First-principles data

Task: estimate the r²SCAN+rVV10 result for MoONH in P3m1, trigonal.
Answer: net magnetization 0.00 μB per atom

Task: estimate the HSE06 result for BaMoS4 in I41/a, tetragonal.
Answer: calculated lowest direct bandgap 1.75 eV

Task: estimate the r²SCAN result for Mo2NiPt (100) in Pmma, orthorhombic (spin polarization neglected).
Answer: vacuum work function 4.98 eV

Task: estimate the r²SCAN result for Ag3Al5S9 (100) in P1, triclinic.
Answer: surface energy per unit area 0.23 J/m^2

Task: estimate the r²SCAN result for ordered Cs0.5Rb0.5Hf2Zr2N5 in P-3m1, trigonal.
Answer: net magnetization 0.00 μB per atom

Task: estimate the r²SCAN+U result for Li2PbW3O12 in C2/c, monoclinic.
Answer: atomic volume 12.0 Å³ per atom

Task: estimate the r²SCAN result for MgPt8 in I4/mmm, tetragonal.
Answer: atomic volume 15.2 Å³ per atom

Task: estimate the r²SCAN result for MoReO6 in Fm-3m, cubic.
Answer: modulus of elasticity in shear 131 GPa and modulus of elasticity in tension 334 GPa

Q: What does r²SCAN give for the (100) surface of BiBO3 in P212121?
A: The surface energy per unit area is 0.58 J/m^2.

Task: estimate the r²SCAN result for alpha-Ga2O3 in R-3c, rhombohedral.
Answer: elongation of the crystal's equilibrium form 1, Wulff shape flatness 1.15, ⟨γ⟩_Wulff 1.43 J/m^2, formation energy E_f of 5 nm NPs -1.959 eV atom⁻¹ and sphericity of the equilibrium crystal shape 0.94

Q: What does r²SCANh give for Sr23AgW7ReO48 in P-1, triclinic?
A: The atomic volume is 14.6 Å³ per atom.

Q: What does r²SCAN give for Zr2MoO6 in P-1, triclinic (spin polarization neglected)?
A: The atomic volume is 12.3 Å³ per atom.

Q: What does r²SCAN give for Ba2Ac6N7 in R-3m?
A: The ionisation energy of a free-standing layer is 3.04 eV, the vacuum level difference across the freestanding monolayer is 0.00 eV, the calculated ΔEg (free-standing 1L − bulk) is 0.00 eV, the isolated-layer net areal moment density m/A is 0 μB per nm² and the energy per unit area required to peel a layer from the bulk is 33.5 meV/Å².

Task: estimate the derived from HSE06, and from the study of a defect (r²SCAN, against HSE06's band edges, with one trapped carrier's self-interaction removed), and from the study of a defect (r²SCAN, against HSE06's band edges) result for H at an interstitial site in ZrNb2O7 in C2/c, monoclinic.
Answer: formation energy of H⁺ with the Fermi level at the H donor level 1.22 eV

Task: estimate the r²SCAN+rVV10 result for HfTi2O6 in C2/m.
Answer: atomic volume 12.2 Å³ per atom

Task: estimate the r²SCAN result for La15Pt44B16 (001) in I4/mmm, tetragonal.
Answer: surface energy per unit area 1.27 J/m^2

Task: estimate the r²SCAN result for PdAg3 in I4/mmm.
Answer: formation energy -0.07 eV atom⁻¹

Q: What does r²SCAN give for K2Sn(AsO4)2 in P-3, trigonal?
A: The formation energy is -1.74 eV atom⁻¹.

Task: estimate the r²SCAN result for a neutral O vacancy in Mn3O(SeO3)3 in C2/m, monoclinic (O-rich conditions).
Answer: defect formation energy 2.26 eV

Task: estimate the r²SCAN+rVV10, against HSE06's band edges result for Sb on Te's site in MgTe in F-43m.
Answer: donor level below the CBM 2.84 eV, acceptor ionisation energy (EA − EV) 1.22 eV, ionisation energy of the defect's deepest level with respect to the closer band edge 1.22 eV, acceptor-related emission peak energy 1.67 eV and classical capture barrier 1.57 eV

Task: estimate the r²SCAN+U result for Pb2Y2Bi4O11 in P1, triclinic.
Answer: formation energy -2.00 eV atom⁻¹

Task: estimate the r²SCAN+rVV10 result for InHf2GeTe2 in P-4m2, tetragonal.
Answer: elongation of the crystal's equilibrium form 1, Wulff shape flatness 2.19, Wulff area fraction of the main facet family 49 %, ⟨γ⟩_Wulff 0.88 J/m^2, formation energy E_f of 5 nm NPs -0.485 eV atom⁻¹ and sphericity of the equilibrium crystal shape 0.83

Q: What does r²SCAN give for NiW4S8 in R3m, rhombohedral?
A: The atomic volume is 17.4 Å³ per atom.

Q: What does r²SCAN give for Pd4Te in Fdd2, orthorhombic?
A: The atomic volume is 16.6 Å³ per atom.

Q: What does r²SCAN give for AcNi2As2 in P21/m?
A: The net magnetization is 0.00 μB per atom.

Task: estimate the r²SCAN+rVV10 result for AgCrP2S6 in P2/c, monoclinic.
Answer: energy per unit area required to peel a layer from the bulk 16.7 meV/Å²

Q: What does r²SCAN+rVV10 give for ordered Mg0.75Hg0.25Se (001) in I-42m, tetragonal?
A: The surface energy per unit area is 0.62 J/m^2.

Q: What does r²SCAN give for LuNpS2 in R-3m, rhombohedral?
A: The formation energy is -2.08 eV atom⁻¹.

Task: estimate the r²SCAN result for the (110) surface of Pt2CuSi in Pnma.
Answer: vacuum work function 5.07 eV

Task: estimate the r²SCAN result for Sc3Zr2Sn3 (0001) in P63/mcm, hexagonal (remark: on (0001), C next to Zr, H to Sc and Zr).
Answer: E_ads(dissociated CH4, adjacent fragments, r2SCAN) -0.67 eV

Task: estimate the r²SCAN result for TiSi (100) in P213, cubic.
Answer: vacuum work function 3.60 eV

Q: What does r²SCAN+D4 give for Ge2Si5H2 in Cm, monoclinic?
A: The atomic volume is 20.6 Å³ per atom.